DFT results

When the BN monolayer supported on a polar α-In2Se3-like In2Te3 monolayer (√3×√3 on 1×1 cells, rotated by 30°, the polar layer strained to fit, the polar layer's dipole towards BN, which lies on its fourfold side) is calculated with HSE06 on r2SCAN+rVV10 geometries (remark: not checked against measurements), the theoretical band-gap energy is 1.30 eV.
We ran HSE06 on r2SCAN+rVV10 geometries on TiO2:Ga (rutile, 2 Ga_Ti + 1 V_O in 8 f.u.) (lowest arrangement found, (110) film clamped to the lattice of MoO2, space group P1) (remark: not checked against measurements; for one orientation of the dopants) and found that its theoretical band-gap energy is 3.90 eV.
When wurtzite GaN alloyed with Zn and Mo at 6.25% and 2.08% of the cation sites, respectively (stress-free, one quasi-random Ga44Zn3MoN48 cell) is calculated with HSE06 on r2SCAN+rVV10 geometries (remark: this method missed its lab check), the theoretical band-gap energy (counting any defect levels) is 1.85 eV.
We ran HSE06 on r2SCAN+rVV10 geometries on Pbca-phase HfO2:Y (Y on 6.25% of cation sites) with compensating vacancies on 1.56% and further uncompensated vacancies on 3.12% of O sites (stress-free, one quasi-random Hf30Y2O61 cell) (remark: not checked against measurements) and found that its theoretical band-gap energy (counting any defect levels) is 2.15 eV.
When layered hexagonal AlN doped with 8.33 cat% La, held flat (clamped to the wurtzite phase's (0001) plane at -2% biaxial strain, one quasi-random Al44La4N48 cell) is calculated with r2SCAN+rVV10 (remark: the same calculation in HSE06 missed its lab check), the theoretical band-gap energy (counting any defect levels) is 2.83 eV.
We ran PBEsol on Hf0.5Zr0.5O2 (polar orthorhombic, Pca2_1) with Y on 6.25% of cation sites and O-site vacancies of which 1.56% of O sites are compensating and 1.56% uncompensated (stress-free, one quasi-random Hf15Zr15Y2O62 cell) (remark: not checked against measurements) and found that its theoretical band-gap energy (counting any defect levels) is 1.13 eV.
We ran HSE06 on r2SCAN+rVV10 geometries on a bilayer of MoSSe (Se-Mo-S from the bottom) on WSe2 in AbA BaB stacking (sites lettered from the bottom, anions in capitals, strained to a common lattice) (remark: not checked against measurements) and found that its theoretical band-gap energy is 1.65 eV.
When yttrium-doped zinc blende Al0.83Sc0.17N, 8.33 at.% on the cation sublattice (stress-free, one quasi-random Al36Sc8Y4N48 cell) is calculated with PBEsol (remark: the same calculation in HSE06 missed its lab check), the theoretical band-gap energy (counting any defect levels) is 2.80 eV.